Computed values

rev-vdW-DF2 gives an ordered monolayer of the amine C18H39N (R-NH2 → RNH2*, R = octadecyl) on Ni(111) (clean surface) (coverage 5.5 molecules nm⁻², 2 per surface cell) (remark: this kind of calculation missed its lab check) a height of the monolayer's topmost atom above that of the uncoated surface, excluding hydrogen atoms of 23.5 Å.

r2SCAN+rVV10 on r2SCAN geometries predicts that an Al atom dissolved interstitially in amorphous Hf₂Si₂O₅N₂ (mean over the most stable site of each cell) (remark: not checked against measurements; a learned potential made the glass; charge or spin leaves the guest in some cells; a charge between them is left out, as it didn't stay on the guest) has a (3+/+) thermodynamic transition level above the valence band edge of 2.11 eV.

r2SCAN gives a Ga atom (bonded to 4 O; 2.38 Å from the defect) at interstitial H (charge -1; as a hydroxyl; nearest metals Ga at 2.4 Å, Ga at 2.4 Å, In at 3.0 Å, In at 3.0 Å and Zn at 3.3 Å) in non-crystalline In–Ga–Zn oxide with [In]:[Ga]:[Zn] = 3:1:1 (remark: such values missed their lab check; a learned potential made the glass; metals trap two of the electrons, and in HSE06 such forms are almost never as stable as charge +1; includes a lasting rearrangement of the glass) a quadrupole interaction constant C_Q of the ⁷¹Ga nucleus of -20.7 MHz and an asymmetry parameter η of the electric field gradient tensor of 0.67.

ωB97X-D3(BJ) gives the gas-phase ligand exchange RuH2F3 + SiH4 → RuH3F2 + SiH3F a d(Si–H) of the reacting bond in the second reactant of 1.48 Å, a Mayer bond order of the reacting Si-H bond in the second reactant of 0.96 and a Si Hirshfeld charge (reactant 2) of 0.29 e.

PBEsol on HSE06 geometries gives the Nb-vacancy pair (Nb_Zr–V_O) in m-zirconium dioxide (charge -1, spin 1, on the O site with 4 Zr at a mean 2.21 Å, about C1 symmetry, nucleus: Zr with 7 O at 2.05 to 2.29 Å, 3.43 Å from the atom with the most spin) (remark: not checked against measurements) a quadrupole interaction constant eQV_zz/h for zirconium-91 of -19.6 MHz.

r2SCAN+rVV10 with HSE06 band edges gives Sb at the Mg position (Sb_Mg) in MgZnSe₂ (space group P-4m2) (alloy with an ordered atomic arrangement) (remark: a charge may not be stable; an unsure finite-size correction; the host's gap may be too narrow) a (3+/2+) thermodynamic transition level above the valence band edge of 0.04 eV and a (3+/2+) thermodynamic transition level below the conduction band edge of 2.90 eV.

RPBE//r2SCAN+rVV10 gives tungsten (110) surface, bare before adsorption, with 14.2 × 10¹⁴ Br atoms/cm² adsorbed (0.85 nm² surface cell) (remark: a rebuilt layer, which a real surface needn't reach; r2SCAN+rVV10 missed its lab check on level shifts) a φ of 4.99 eV and a change in work function from the unmodified surface of 0.35 eV.

ωB97M-V/C-PCM//B3LYP-D4 gives Si–N bond cleavage in the silicon nitride cluster model Si(OH)₃-NHSi(OH)₃ by F⁻ with NH₄⁺ in aqueous solution (extra explicit H2O: 3, etchant: 1 mol/L, preassociated, mechanism: associative) (remark: this method missed its lab check) a Gibbs free energy of the product complex relative to the separated reactants at 25 °C of -24.1 kJ mol⁻¹.

HSE06 gives the In-Ti pair (In_Hf–Ti_Hf) in monoclinic hafnia (charge 0, spin 1/2, about C1 symmetry, nucleus: O with 1 Ti at 1.89 Å and 2 Hf at 2.15 to 2.19 Å, 2.59 Å from the atom with the most spin) (remark: a lower, rearranged state exists) a ¹⁷O hyperfine coupling (A_xx + A_yy + A_zz)/3 of -15.1 MHz, an electron–nuclear dipolar coupling constant T for ¹⁷O (A∥ = A_iso + 2T) of -12.9 MHz, a ¹⁷O C_Q of -2.05 MHz, a η_Q of 0.74, an integrated spin magnetization in the atom's Voronoi volume of 0.077 electrons and a local s-channel spin population (PAW-sphere projection) of 0.002 electrons.

r2SCAN+rVV10 gives the removal of one surface atom as H2O(g) on initially bare anatase TiO2(001), after adsorbing 1.6 HCl per nm² (1.28 nm² cell) (remark: not checked against measurements; a rebuilt layer, which a real surface needn't reach; an upper bound; the starting surface has a lower form) an E_rem, lowest value among the sites found, any ligands sourced from the surface of 2.10 eV.

LAK on r2SCAN geometries gives Sc-doped GaN (P63mc, 6.25% of Ga sites substituted, 2.7×10²¹ cm⁻³) (neutral dopants arranged periodically, fixed undoped r2SCAN cell, without spin-orbit interaction) (remark: not checked against measurements) an energy shift of the top of the valence band on doping, with the cores of the host atoms lined up of -0.095 eV, a spectral weight retained by the valence band edge of 91 %, a VBM weight on Sc of 1.0 %, a dopant-induced CB edge shift (host-core reference) of 0.107 eV, a spectral weight retained by the conduction band edge of 96 % and a Sc contribution to the conduction band minimum of 0.8 %.

r2SCAN gives an O atom (bonded to 2 In and 1 Zn; 3.59 Å from the defect) at an O vacancy with one H 2.5 Å away (charge -1; as H on metal; the missing O was bonded to 2 In and 2 Zn; the metals nearest to the vacant site are In at 1.7 Å, Zn at 1.8 Å, In at 2.1 Å, Zn at 2.3 Å and Ga at 3.4 Å) in amorphous InGaZnO4 of low density (5.24 g/cm³) (remark: such values missed their lab check; a learned potential made the glass; it may ionize in a larger cell; metals trap two of the electrons, and in HSE06 such forms are almost never as stable as charge +1) a nuclear quadrupole coupling constant C_Q of ¹⁷O of 4.80 MHz and an asymmetry parameter η of the electric field gradient tensor of 0.49.

harmonic transition-state theory on r2SCAN+rVV10//rev-vdW-DF2 predicts that the surface reaction SiH₂I₂* → SiH₂I* + I* on silicon-terminated NbSi₂(10-12) precovered with 3.9 N(CH₃)₂/nm² (surface cell area 1.53 nm²) (remark: the same calculation in rev-vdW-DF2 missed its lab check on clean surfaces' barriers; the layer rearranges into a higher form than its reference, and a lower one may exist; any barrier to entering the layer is left out; only an estimate, as no saddle converged) has a log10 of the reactive sticking probability at 300 °C, assuming no blocking by the layer of -7.7.

PBE0-D3(BJ) on r2SCAN+rVV10 geometries gives one N2 molecule in amorphous-phase Zr₂Al₂O₇ (at one cell's bottleneck, in a ring of 1 Al, 3 Zr and 4 O atoms, centred 1.84 Å from the nearest atom of the undisturbed glass, closest contact N to O 2.18 Å) (remark: not checked against measurements; a learned potential made the glass; bonds of the glass change; for the intact gas, which may also react with the glass; the gas is partly an ion, which semilocal DFT favours; the barrier is only a lower bound for its path; a lower path may be missing) an activation energy for permeation, from the gas phase to the top of the easiest path through the glass of 5.03 eV and a bottleneck energy of the easiest diffusion path through the glass, relative to the most stable site of 3.75 eV.

r2SCAN predicts that a Ga atom (bonded to 5 O; 3.49 Å from the defect) at an O vacancy (charge +2; the missing O was bonded to 1 In and 2 Ga; nearest metals Ga at 2.1 Å, Ga at 2.4 Å, Ga at 2.8 Å, In at 3.2 Å and Ga at 3.4 Å) in amorphous oxide of In and Ga in the atomic ratio 1:2 (remark: such values missed their lab check; a learned potential made the glass; includes a lasting rearrangement of the glass) has a quadrupole interaction constant C_Q of the ⁷¹Ga nucleus of 19.6 MHz and an asymmetry parameter η of the electric field gradient tensor of 0.76.

r2SCAN-D4//ωB97X-D3(BJ) predicts that the gas-phase dissociation PMe2(SiMe3) → PMe(SiMe3) + CH3 (remark: not checked against measurements) has a BDE at 0 K of 2.76 eV.

rev-vdW-DF2 gives the band of the symmetric Ru-F stretch of F bonded to three Ru (3 modes per cell) at the reacting site after the step WF4* → WF3* + F* (earlier: WF6 dissociates at its bond to F, then the fragment gives F to the face) on bare Ru(0001) (1.0 nm² cell) (remark: such values missed their lab check in r2SCAN+rVV10; the product may have lower forms) an intensity-weighted average harmonic wavenumber of 379 cm^-1.

harmonic transition-state theory on r2SCAN+rVV10//rev-vdW-DF2 predicts that the reaction Ir(EtCp)(cod)* → Ir(cyclo[C(CHCH3)CHCHCHCH])(cod)* + H* on Ir(211) precovered with 7.7 CO per nm² (1.82 nm² cell, cod: 1,5-cyclooctadiene) (remark: the same calculation in rev-vdW-DF2 missed its lab check on clean surfaces' barriers; may be too fast, as any rise to the separated fragments isn't counted) has a log10(k_1/s⁻¹), forward step, T = 200 °C of 8.5, a log10(k_1/s⁻¹), forward step, T = 300 °C of 9.2 and a log10(k_1/s⁻¹), forward step, T = 400 °C of 9.8.

PBEsol predicts that perovskite CaTiO₃:Sr,Hf (1 Sr_Ca + 1 Hf_Ti per 8 f.u.) (stress-free P1 structure, one SQS configuration, axes of the pseudocubic cell with a ≤ b ≤ c) (remark: not checked against measurements; the perovskite cell's tilts and polarity may come from its cation order; the cell is polar, so this may be a frozen ferroelectric's response; includes local shifts around the defects) has an ionic polarisation using formal charges of 11.2 μC/cm².

LAK on r2SCAN geometries predicts that an O atom (bonded to 2 Ga and 1 Zn; 3.09 Å from the defect) at an O vacancy (charge 0; the missing O was bonded to 2 In, 1 Ga and 1 Zn; nearest metals Zn at 1.6 Å, Ga at 1.7 Å, In at 2.4 Å, In at 2.6 Å and In at 3.5 Å) in non-crystalline In–Ga–Zn oxide with [In]:[Ga]:[Zn] = 2:3:1 (remark: such values missed their lab check; a learned potential made the glass) has a nuclear quadrupole coupling constant C_Q of ¹⁷O of 4.54 MHz.

r2SCAN ΔSCF on r2SCAN+rVV10 geometries gives a Cl atom (bonded to Mo, and to La of the surface) of intact adsorbed MoO2Cl2 on unfunctionalized (0001) face of hexagonal La₂O₃ (0.83 nm⁻² coverage) (remark: not checked against measurements; a little less sure, as it converged slowly) a Cl 2p3/2 XPS chemical shift referenced to the Cl atom bonded to Mo in the free MoO₂Cl₂ molecule of -3.34 eV and a core-hole screening part of the Cl 2p3/2 CLS relative to Cl bonded to Mo in an isolated MoO₂Cl₂ molecule of -1.24 eV.

HSE06 gives a Zn atom (bonded to 4 O at 1.91 to 2.17 Å; 2.3 Å from the defect's centre; 0.2 Å into the amorphous HfO2 from the interface) at interstitial H (charge +1; 1.0 Å into the amorphous InGaZnO4 from the interface) in a stack of non-crystalline HfO₂ layer over a non-crystalline InGaZnO₄ underlayer (remark: one small model of the interface) a ground-state intrinsic atomic orbital (IAO) charge on the zinc atom of 1.51 e.

harmonic transition-state theory on optB88-vdW//rev-vdW-DF2 predicts that the elementary step chd* → cyclo[CH₂CHCHCHCHCH]* + H* on Mo(110) with coadsorbed PF₃ at 3.6 per nm² (1.12 nm² cell, chd: 1,3-cyclohexadiene) (remark: the same calculation in rev-vdW-DF2 missed its lab check on clean surfaces' barriers; may be too fast, as any rise to the separated fragments isn't counted) has a log10(k_1/s⁻¹), forward step, T = 200 °C of 11.9, a log10(k_1/s⁻¹), forward step, T = 300 °C of 12.2 and a log10(k_1/s⁻¹), forward step, T = 400 °C of 12.4.

r2SCAN predicts that ZrO₂ (polar orthorhombic, No. 29) doped with Mg and Nb on 6.25% and 12.5% of the cation sites respectively (zero stress, one Zr₂₆Nb₄Mg₂O₆₄ SQS supercell, coherent switching path through the t-phase) (remark: not checked against measurements) has an energy barrier to polarisation reversal, ΔE_b of 27.9 meV per formula unit, an energy of the switched state relative to the initial state, with the dopant sites unchanged of -8.0 meV per formula unit and a spontaneous polarisation along c, taken as half the switched charge of 49.0 μC/cm².